Calculated properties

PBEsol gives Zr$_4$InGaC$_2$ (#166) an elastic constant C33 of 220.0 GPa, an elastic constant C44 of 72.16 GPa, a Poisson's ratio (Hill average) of 0.243, a longitudinal speed of sound in a polycrystal of 5.865 km/s, a transverse speed of sound in a polycrystal of 3.416 km/s and an elastic Debye temperature of 437.5 K.

r2SCAN+D3(BJ) predicts that Mg$_2$Ga$_2$S$_2$Se$_3$ (#164) (remark: doubtful) has an elastic constant C33 of 45.59 GPa.

PBEsol predicts that ZrPt$_6$Al (#123) has an elastic constant C33 of 351.6 GPa, an elastic constant C44 of 124.5 GPa, a Poisson's ratio (Hill average) of 0.323, a longitudinal speed of sound in a polycrystal of 4.678 km/s, a transverse speed of sound in a polycrystal of 2.391 km/s and an elastic Debye temperature of 321.5 K.

PBEsol gives ScAgTe$_2$ (#156) an elastic constant C33 of 82.45 GPa, an elastic constant C44 of 12.40 GPa, a Poisson's ratio (Hill average) of 0.379, a longitudinal speed of sound in a polycrystal of 3.513 km/s, a transverse speed of sound in a polycrystal of 1.554 km/s and an elastic Debye temperature of 171.9 K.